Simulation summary

[r2SCAN] HgNa4As2 (R-3m, No. 166), at the lattice parameters of Na4HgP2: softest optical mode frequency at q = 0 (negative if unstable) = 26.05 cm^-1, average ε_∞ = 5.896, orientationally averaged refractive index in the long-wavelength limit = 2.428
[PBEsol] HfTiO4 (P21212), +3% shear strain between [100] and [010]: softest optical mode frequency at q = 0 (negative if unstable) = 105.0 cm^-1, average ε_∞ = 6.108, orientationally averaged refractive index in the long-wavelength limit = 2.471; vs experiment: HfTiO4 (orthorhombic, Pbcn): refractive index = 2.2 (film, at 550 nm, annealed, XPS Hf:Ti 0.38:0.62)